formula, space group, method, remark, result
Mg3ZnSn2, Ibam, r2SCAN, "metallic, and in good metals electrons carry most of the heat", ratio of bulk to shear moduli (K/G) 3.02; longitudinal elastic wave velocity (vl) 3.89 km/s; shear sound velocity 1.86 km/s; average sound speed v_avg 2.10 km/s; Debye temperature 220 K; minimum phonon thermal conductivity 0.53 W/m-K
CsNaMnBr4, P21/m, r2SCAN+U+rVV10 shifted to the HSE06 gap, -, long-wavelength index of refraction 1.73; ε∞ 2.99; refractive index at a wavelength of 589 nm 1.76; optical birefringence (λ → ∞) 0.024; optical anisotropy Δn (589 nm) 0.025; Abbe value 32
Rb2TlNbS4, I-4, HSE06, -, theoretical energy gap 2.26 eV
Na2Nb4O11, R-3c, r2SCAN, -, first-neighbor distance r(Nb–O) 1.96 angstrom; first-neighbor distance r(Na–O) 2.45 angstrom
YSc2In3Se6, C2/m, r2SCAN+rVV10, -, electron effective mass m* 0.99 m_0
AgPbF6, P-1, HSE06, -, max abs(m) in Ag atomic spheres 0.65 μB
orthorhombic Ag8SiS6, -, r2SCAN, -, single-crystal elastic constant C11 73.7 GPa; single-crystal elastic constant C12 41.7 GPa; single-crystal elastic constant C13 43.7 GPa; single-crystal elastic constant C22 59.7 GPa; single-crystal elastic constant C23 43.3 GPa; single-crystal elastic constant C33 62.6 GPa
Hf4ZnGaC2, P-6m2, r2SCAN, -, "per-atom electron population of the occupied Hf(5d) states 3.0; hafnium 5d band centre (filled states only, Fermi level at zero) -2.64 eV; per-atom electron population of the occupied Zn(3d) states 9.9; zinc 3d band centre (filled states only, Fermi level at zero) -6.83 eV; per-atom electron population of the occupied Ga(4s) states 1.2; gallium 4s band centre (filled states only, Fermi level at zero) -5.89 eV"
Ba2CaPd4In3, P-4m2, r2SCAN, -, "hyperbolic spectral bandwidth Δ(ħω) 0.00 eV; mean ε2 over 800–2500 nm (interband only, no Drude term) 32"
MnP2S6, R3, HSE06, -, theoretical direct gap Eg^dir 1.26 eV
Li2ThSb2, P-3m1, HSE06, -, theoretical direct gap Eg^dir 1.39 eV; theoretical band gap in the presence of spin-orbit coupling 0.59 eV; theoretical minimum vertical band gap in the presence of SOC 1.11 eV
K2CdPb, Cmcm, r2SCAN, -, hole effective mass along a 0.34 m_0; hole effective mass along [001] 0.81 m_0; effective mass of holes in the b direction 2.3 m_0